rVV10 run on HfTiV2Se8 (C2/m, monoclinic), isolated sheet, 2 monolayers finished: density of states within about 0.2 eV of the Fermi level = 0.460 states/eV per atom, spin polarisation near the Fermi level = 73.82 %, largest spin moment on one atom = 1.202 μB